Simulation summary

Q: What does HSE06-D3(BJ)//r2SCAN+rVV10 give for the reaction MeSO3H → O3SMe* + H* (by O-H scission, opening one of the surface's Si-O bonds; MeSO3H = methanesulfonic acid) on amorphous SiO2 with 4.1 OH per nm² (1.45 nm² cell) (remark: r2SCAN+rVV10 missed its lab check on barriers; a lower path may exist; one patch of a glass that a learned potential made; the slab has a lower form)?
A: The activation energy from the adsorbed state is 1.33 eV and the energy of the transition state with respect to the separated reactants is 0.01 eV.

Q: What does rev-vdW-DF2//r2SCAN+rVV10 give for the reaction BCl3(g) + H* → BCl2* + HCl(g) (exchange with a surface group; the two bonds swap partners) at a surface Si atom on H-covered Si(111) (1.15 nm² cell) (remark: not checked against measurements)?
A: The energy barrier relative to the adsorbed reactants is 1.46 eV, the barrier height measured from the separated reactants is 1.18 eV, the ΔE‡_rev (adsorbed products → TS) is 0.80 eV and the effective barrier with desorption included (largest climb from any state to a later one along the reaction path) is 1.46 eV.